First-principles data

crystal & symmetry & case & theory & remark & result \\
\hline
rutile SnO$_{2}$ & P4$_{2}$/mnm & migration of the magnesium interstitial, path: the lowest for long-range travel along one line, charge +2 & PBEsol & not checked against measurements & migration energy ΔE$_{m}$ 0.30 eV; volume of migration, defined as +∂E$_{m}$/∂p 2.0 Å3; ∂E$_{m}$/∂ε$_{biax}$ in the (001) plane, tensile strain positive -31 meV/%; strain derivative of the migration barrier for uniaxial stress along [100] (tensile strain positive) -6 meV/% \\
amorphous InGaZnO4 of low density (4.75 g/cm³) & - & Zn atom (bonded to 4 O; 3.56 Å from the defect) at an O vacancy (charge +2; the missing O was bonded to 3 In and 1 Ga; nearest metals In at 2.4 Å, In at 2.6 Å, Ga at 2.7 Å, In at 3.0 Å and Zn at 3.6 Å) & HSE06 on r2SCAN geometries & such values missed their lab check; a learned potential made the glass; the structure isn't a minimum in HSE06; includes a lasting rearrangement of the glass & ⁶⁷Zn NMR quadrupolar coupling parameter C_Q 20.8 MHz \\